{"formula": "BiCaO2I", "sg": "I4mm", "xc": "DFT-HSE06", "volume [Å3/atom]": 21.6}
{"formula": "MgLi3O", "sg": "R-3m", "xc": "DFT-HSE06", "volume [Å3/atom]": 13.7}
{"formula": "InAlRhIrFe2Hf2", "sg": "I2_12_12_1", "xc": "PET-OMat-S (machine-learned potential)", "volume [Å3/atom]": 15.4}
{"formula": "InSc2N3", "sg": "C2/c", "xc": "DFT-PBEsol", "volume [Å3/atom]": 11.6}
{"formula": "AuAgPt8", "sg": "P2/m", "xc": "HISS", "volume [Å3/atom]": 15.4}
{"formula": "SnCsSb", "sg": "P6_3mc", "xc": "PET-OMat-S (machine-learned potential)", "volume [Å3/atom]": 43.0}
{"formula": "titanium dichloride (TiCl2)", "sg": "R3m", "xc": "r²SCAN+D3(BJ)", "volume [Å3/atom]": 19.0}
{"formula": "PdCo2Fe2", "sg": "I4/mmm", "xc": "PET-OMat-S (machine-learned potential)", "volume [Å3/atom]": 12.2}